DFT results

Calculations on Nb$_{2}$Mo$_{8}$CuPtAl$_{4}$ in Cm with r2SCAN+D3(BJ) yield a density of states within about 0.4 eV of the Fermi level of 0.543 states/eV per atom and an energy of mixing from NbMo4CuAl2 and NbMo4PtAl2 in the Pm structure of -10.01 meV/atom.
Calculations on EuTa$_{2}$O$_{6}$ in P4/mmm with DFT-HSE06 yield a density of states within about 0.4 eV of the Fermi level of 0.383 states/eV per atom, a spin polarisation near the Fermi level of 98.48 % and a largest spin moment on one atom of 6.857 μB.